## clean Ru(0001) surface, tetrakis(dimethylamido)hafnium adsorbed on a full inhibitor layer of (dimethylamino)dimethyl(octyl)silane (bound by SiMe2(nOct)(NMe2) → SiC12H28N* + ½ H2; 1.9 per nm²), less one molecule per cell,, 1.57 nm² cell
transition-state theory on r2SCAN+rVV10 results
remark: not checked against measurements; a better pose may have been missed; the reference layer relaxed to a lower form; with estimated vibrations
Arrhenius activation energy of molecular desorption (250 °C): 1.12 eV
log10 of the prefactor of molecular desorption in s⁻¹ (250 °C): 19.1
log10 of the rate constant of molecular desorption in s⁻¹ (150 °C): 5.8
log10 of the rate constant of molecular desorption in s⁻¹ (250 °C): 8.3
log10 of the rate constant of molecular desorption in s⁻¹ (350 °C): 10.0

## clean TiN(100), bis(ethylcyclopentadienyl)ruthenium adsorbed on a full inhibitor layer of 1,3-diisopropylimidazol-2-ylidene (bound by IiPr → C9H15N2* + ½ H2; 1.7 per nm²), less one molecule per cell,, 1.78 nm² cell
transition-state theory on optB88-vdW//r2SCAN+rVV10 results
remark: not checked against measurements; its electronic state is in doubt; with estimated vibrations
Arrhenius activation energy of molecular desorption (250 °C): 1.22 eV
log10 of the rate constant of molecular desorption in s⁻¹ (150 °C): 3.7
log10 of the rate constant of molecular desorption in s⁻¹ (250 °C): 6.5
log10 of the rate constant of molecular desorption in s⁻¹ (350 °C): 8.4

## amorphous SiO2 film surface with an areal OH density of 4.1/nm², HfCl4 adsorbed on a full inhibitor layer of (tert-butyl)(dimethylamino)dimethylsilane (bound by SiMe2(tBu)(NMe2) + H* → SiC6H15* + C2H7N; 2.1 per nm²), less one molecule per cell,, 1.45 nm² cell
transition-state theory on ωB97M-V//r2SCAN+rVV10 results
remark: not checked against measurements; one patch of a glass that a learned potential made; the slab has a lower form; with estimated vibrations
Arrhenius activation energy of molecular desorption (250 °C): 1.31 eV
log10 of the rate constant of molecular desorption in s⁻¹ (150 °C): 2.4
log10 of the rate constant of molecular desorption in s⁻¹ (250 °C): 5.4
log10 of the rate constant of molecular desorption in s⁻¹ (350 °C): 7.5

## clean a-HfO2 surface, bis(ethylcyclopentadienyl)ruthenium adsorbed on a full inhibitor layer of (dimethylamino)trimethylsilane (bound by SiMe3(NMe2) → SiC3H9* + C2H6N*; 0.8 per nm²), 1.19 nm² cell
transition-state theory on optB88-vdW//r2SCAN+rVV10 results
remark: not checked against measurements; one patch of a glass that a learned potential made; with estimated vibrations
Arrhenius activation energy of molecular desorption (250 °C): 1.19 eV
log10 of the rate constant of molecular desorption in s⁻¹ (150 °C): 4.1
log10 of the rate constant of molecular desorption in s⁻¹ (250 °C): 6.8
log10 of the rate constant of molecular desorption in s⁻¹ (350 °C): 8.6

## bare W(110), tetrakis(dimethylamido)hafnium adsorbed on a full inhibitor layer of pentanenitrile (bound by BuCN → C5H8N* + ½ H2; 2.7 per nm²), less one molecule per cell,, 1.48 nm² cell
transition-state theory on r2SCAN+rVV10 results
remark: not checked against measurements; with estimated vibrations
Arrhenius activation energy of molecular desorption (250 °C): 0.95 eV
log10 of the prefactor of molecular desorption in s⁻¹ (250 °C): 19.1
log10 of the rate constant of molecular desorption in s⁻¹ (150 °C): 7.8
log10 of the rate constant of molecular desorption in s⁻¹ (250 °C): 10.0
log10 of the rate constant of molecular desorption in s⁻¹ (350 °C): 11.4